DFT results

[MACE-MPA-0 (machine-learned potential)] A15 Mo3Ga, neutral Mo on the Ga site (Mo_{Ga}), Mo-rich case, periodic cell with 32 atoms: energy of formation = 0.44 eV
[DFT-PBEsol] Ta5Nb (space group P2/m), (100) surface, 8.5 Å film: surface energy γ = 2.92 J/m^2
[DFT-PBEsol] δ-TiH2 (space group Fm-3m), W substituting for Ti, 1 in 16: ΔE_sub = 2.01 eV
[DFT (LDA)] HgSbTe2 (space group P-6m2), (11-20) surface, 7.7 Å film (remark: doubtful): surface energy γ = 0.21 J/m^2
[DFT (LDA)] Hg2InGa3Se8 (space group C2) (remark: doubtful: it includes the strain energy of another functional's geometry): E_mix (ref. HgIn2Se4 and HgGa2Se4, both I-4) = 4.674 meV per atom
[DFT-PBE] Na3As-type Na3P, Si atom occupying a P lattice site (Si_{P}), 1 of 6 replaced: net μ_spin per cell = 1 μB, largest on-site spin moment = 0.628 μB
[DFT-PBEsol] hexagonal MgCdZnTe3 (space group P63mc), (10-10) surface, thickness t = 7.7 Å: theoretical VBM–CBM gap = 1.65 eV
[PBE0+D3(BJ)] Y2ScInN4 (space group I-4m2), (100) surface, 9.6 Å film: theoretical E_g^dir = 2.761 eV